Hg2GeF8 (space group C2/m) by r²SCAN shifted to the HSE06 gap => refractive index in the long-wavelength limit 1.63, electronic contribution to the dielectric constant 2.65, real refractive index (589 nm) 1.65, optical anisotropy Δn in the long-wavelength limit 0.075, optical anisotropy Δn (589 nm) 0.086, Abbe number Vd 39
Fe2(NH3)10OCl4·8NH3 (space group P-1) by r²SCAN+U+rVV10 shifted to the HSE06 gap => refractive index in the long-wavelength limit 1.58, electronic contribution to the dielectric constant 2.48, real refractive index (589 nm) 1.60, optical anisotropy Δn in the long-wavelength limit 0.070, optical anisotropy Δn (589 nm) 0.084, Abbe number Vd 36
In3I2Cl (space group I4/mmm) by r²SCAN+rVV10 shifted to the HSE06 gap => refractive index in the long-wavelength limit 2.63, electronic contribution to the dielectric constant 6.91, real refractive index (589 nm) 3.02, optical anisotropy Δn in the long-wavelength limit 0.009, optical anisotropy Δn (589 nm) 0.092, direct absorption edge (α = 1 μm⁻¹) 1.45 eV
BiFeSbO6 (space group P-3) by r²SCAN+U shifted to the HSE06 gap => refractive index in the long-wavelength limit 2.70, electronic contribution to the dielectric constant 7.32, real refractive index (589 nm) 1.64, optical anisotropy Δn in the long-wavelength limit 0.112, optical anisotropy Δn (589 nm) 0.098, direct absorption edge (α = 1 μm⁻¹) 1.47 eV
Ca3Co4O9 (space group P1) by r²SCAN+U shifted to the HSE06 gap => refractive index in the long-wavelength limit 2.03, electronic contribution to the dielectric constant 4.11, real refractive index (589 nm) 2.13, optical anisotropy Δn in the long-wavelength limit 0.094, optical anisotropy Δn (589 nm) 0.091, Abbe number Vd 11
SrPdTe (space group I4_1md) by r²SCAN+rVV10 shifted to the HSE06 gap => refractive index in the long-wavelength limit 3.19, electronic contribution to the dielectric constant 10.2, real refractive index (589 nm) 4.06, optical anisotropy Δn in the long-wavelength limit 0.319, optical anisotropy Δn (589 nm) 0.755, direct absorption edge (α = 1 μm⁻¹) 1.30 eV
Rb2NaPbF6 (space group I4/m) by r²SCAN shifted to the HSE06 gap => refractive index in the long-wavelength limit 1.67, electronic contribution to the dielectric constant 2.79, real refractive index (589 nm) 1.41, optical anisotropy Δn in the long-wavelength limit 0.087, optical anisotropy Δn (589 nm) 0.148, direct absorption edge (α = 1 μm⁻¹) 1.54 eV
Rb2Cr2UO10 (space group P-1) by r²SCAN shifted to the HSE06 gap => refractive index in the long-wavelength limit 1.87, electronic contribution to the dielectric constant 3.51, real refractive index (589 nm) 1.93, optical anisotropy Δn in the long-wavelength limit 0.085, optical anisotropy Δn (589 nm) 0.095, Abbe number Vd 20
K4NdAc3S8 (space group R-3m) by r²SCAN+rVV10 shifted to the HSE06 gap => refractive index in the long-wavelength limit 2.10, electronic contribution to the dielectric constant 4.40, real refractive index (589 nm) 2.19, optical anisotropy Δn in the long-wavelength limit 0.101, optical anisotropy Δn (589 nm) 0.123, Abbe number Vd 16
C9H14N2O2 (space group P-1) by r²SCAN+rVV10 shifted to the HSE06 gap => refractive index in the long-wavelength limit 1.63, electronic contribution to the dielectric constant 2.64, real refractive index (589 nm) 1.64, optical anisotropy Δn in the long-wavelength limit 0.097, optical anisotropy Δn (589 nm) 0.106, Abbe number Vd 57
Tl2NiCrF6 (space group I4/mmm) by r²SCAN+U shifted to the HSE06 gap => refractive index in the long-wavelength limit 1.86, electronic contribution to the dielectric constant 3.44, real refractive index (589 nm) 1.93, optical anisotropy Δn in the long-wavelength limit 0.071, optical anisotropy Δn (589 nm) 0.140, direct absorption edge (α = 1 μm⁻¹) 2.81 eV
PbBi2NiO6 (space group R3) by r²SCAN+U shifted to the HSE06 gap => refractive index in the long-wavelength limit 2.42, electronic contribution to the dielectric constant 5.84, real refractive index (589 nm) 2.56, optical anisotropy Δn in the long-wavelength limit 0.067, optical anisotropy Δn (589 nm) 0.089, Abbe number Vd 12
Sr2Bi3V3O14 (space group P-1) by r²SCAN shifted to the HSE06 gap => refractive index in the long-wavelength limit 2.11, electronic contribution to the dielectric constant 4.44, real refractive index (589 nm) 2.17, optical anisotropy Δn in the long-wavelength limit 0.037, optical anisotropy Δn (589 nm) 0.041, Abbe number Vd 23
C12H13FO4 (space group P21) by r²SCAN+rVV10 shifted to the HSE06 gap => refractive index in the long-wavelength limit 1.67, electronic contribution to the dielectric constant 2.80, real refractive index (589 nm) 1.71, optical anisotropy Δn in the long-wavelength limit 0.231, optical anisotropy Δn (589 nm) 0.266, Abbe number Vd 28
Tl5SbSe4 (space group C2/m) by r²SCAN shifted to the HSE06 gap with spin–orbit coupling => refractive index in the long-wavelength limit 4.30, electronic contribution to the dielectric constant 18.5, real refractive index (589 nm) 4.75, optical anisotropy Δn in the long-wavelength limit 0.061, optical anisotropy Δn (589 nm) 0.798, direct absorption edge (α = 1 μm⁻¹) 0.46 eV
Cs3Pm2YS6 (space group C2/m) by r²SCAN+rVV10 shifted to the HSE06 gap => refractive index in the long-wavelength limit 2.17, electronic contribution to the dielectric constant 4.73, real refractive index (589 nm) 2.28, optical anisotropy Δn in the long-wavelength limit 0.066, optical anisotropy Δn (589 nm) 0.083, Abbe number Vd 14
PuTaO6 (space group C2/m) by r²SCAN shifted to the HSE06 gap => refractive index in the long-wavelength limit 2.60, electronic contribution to the dielectric constant 6.74, real refractive index (589 nm) 2.99, optical anisotropy Δn in the long-wavelength limit 0.038, optical anisotropy Δn (589 nm) 0.081, direct absorption edge (α = 1 μm⁻¹) 2.46 eV
C7H8CuIN2O (space group P-1) by r²SCAN+rVV10 shifted to the HSE06 gap => refractive index in the long-wavelength limit 1.93, electronic contribution to the dielectric constant 3.72, real refractive index (589 nm) 2.02, optical anisotropy Δn in the long-wavelength limit 0.311, optical anisotropy Δn (589 nm) 0.367, Abbe number Vd 9.3
C9H12CuN2O7 (space group P-1) by r²SCAN+rVV10 shifted to the HSE06 gap => refractive index in the long-wavelength limit 1.65, electronic contribution to the dielectric constant 2.71, real refractive index (589 nm) 1.67, optical anisotropy Δn in the long-wavelength limit 0.310, optical anisotropy Δn (589 nm) 0.332, Abbe number Vd 39
LiZrPdGa (space group F-43m) by r²SCAN shifted to the HSE06 gap => refractive index in the long-wavelength limit 4.29, electronic contribution to the dielectric constant 18.4, real refractive index (589 nm) 4.92, direct absorption edge (α = 1 μm⁻¹) 1.63 eV, theoretical absorption edge offset above Eg 0.51 eV, direct absorption edge (α = 10 μm⁻¹) 1.80 eV
Ba4In2Te2S5 (space group P4/mbm) by r²SCAN+rVV10 shifted to the HSE06 gap => refractive index in the long-wavelength limit 2.43, electronic contribution to the dielectric constant 5.90, real refractive index (589 nm) 2.59, optical anisotropy Δn in the long-wavelength limit 0.089, optical anisotropy Δn (589 nm) 0.102, Abbe number Vd 11
SrAgP (space group I41md) by r²SCAN shifted to the HSE06 gap => refractive index in the long-wavelength limit 3.27, electronic contribution to the dielectric constant 10.7, real refractive index (589 nm) 4.27, optical anisotropy Δn in the long-wavelength limit 0.401, optical anisotropy Δn (589 nm) 1.696, direct absorption edge (α = 1 μm⁻¹) 1.00 eV
ZnInAlTe4 (space group I-4) by r²SCAN shifted to the HSE06 gap with spin–orbit coupling => refractive index in the long-wavelength limit 2.82, electronic contribution to the dielectric constant 7.95, real refractive index (589 nm) 3.26, optical anisotropy Δn in the long-wavelength limit 0.002, optical anisotropy Δn (589 nm) 0.076, direct absorption edge (α = 1 μm⁻¹) 1.82 eV
Yb2Cu3(TeO3)4Cl4 (space group P-1) by r²SCAN+rVV10 shifted to the HSE06 gap => refractive index in the long-wavelength limit 2.01, electronic contribution to the dielectric constant 4.04, real refractive index (589 nm) 2.07, optical anisotropy Δn in the long-wavelength limit 0.192, optical anisotropy Δn (589 nm) 0.231, Abbe number Vd 20
Pb4(CO3)Cl6·H2O (space group P2_1/m) by r²SCAN+rVV10 shifted to the HSE06 gap => refractive index in the long-wavelength limit 2.10, electronic contribution to the dielectric constant 4.43, real refractive index (589 nm) 2.17, optical anisotropy Δn in the long-wavelength limit 0.067, optical anisotropy Δn (589 nm) 0.073, Abbe number Vd 24
CsHgAlF6 (space group Imma) by r²SCAN shifted to the HSE06 gap => refractive index in the long-wavelength limit 1.52, electronic contribution to the dielectric constant 2.32, real refractive index (589 nm) 1.54, optical anisotropy Δn in the long-wavelength limit 0.019, optical anisotropy Δn (589 nm) 0.022, Abbe number Vd 60
Ba2SrTi2O7 (space group I4/mmm) by r²SCAN shifted to the HSE06 gap => refractive index in the long-wavelength limit 2.16, electronic contribution to the dielectric constant 4.65, real refractive index (589 nm) 2.23, optical anisotropy Δn in the long-wavelength limit 0.040, optical anisotropy Δn (589 nm) 0.043, Abbe number Vd 21
Rb2TeSe2 (space group Imm2) by r²SCAN+rVV10 shifted to the HSE06 gap => refractive index in the long-wavelength limit 2.74, electronic contribution to the dielectric constant 7.51, real refractive index (589 nm) 3.41, optical anisotropy Δn in the long-wavelength limit 1.239, optical anisotropy Δn (589 nm) 2.046, direct absorption edge (α = 1 μm⁻¹) 2.19 eV
C12H22O6Zn (space group P-1) by r²SCAN+rVV10 shifted to the HSE06 gap => refractive index in the long-wavelength limit 1.64, electronic contribution to the dielectric constant 2.68, real refractive index (589 nm) 1.67, optical anisotropy Δn in the long-wavelength limit 0.247, optical anisotropy Δn (589 nm) 0.296, Abbe number Vd 26
K2WBr2Cl4 (space group I4/m) by r²SCAN+U+rVV10 shifted to the HSE06 gap => refractive index in the long-wavelength limit 1.94, electronic contribution to the dielectric constant 3.78, real refractive index (589 nm) 2.05, optical anisotropy Δn in the long-wavelength limit 0.026, optical anisotropy Δn (589 nm) 0.083, direct absorption edge (α = 1 μm⁻¹) 2.58 eV
KFe(SeO4)2 (space group R-3) by r²SCAN+U shifted to the HSE06 gap => refractive index in the long-wavelength limit 1.77, electronic contribution to the dielectric constant 3.14, real refractive index (589 nm) 1.81, optical anisotropy Δn in the long-wavelength limit 0.001, optical anisotropy Δn (589 nm) 0.002, Abbe number Vd 26
WMo3Se2S6 (space group P-6m2) by r²SCAN+rVV10 shifted to the HSE06 gap => refractive index in the long-wavelength limit 3.49, electronic contribution to the dielectric constant 12.2, real refractive index (589 nm) 4.48, optical anisotropy Δn in the long-wavelength limit 0.775, optical anisotropy Δn (589 nm) 1.754, direct absorption edge (α = 1 μm⁻¹) 1.97 eV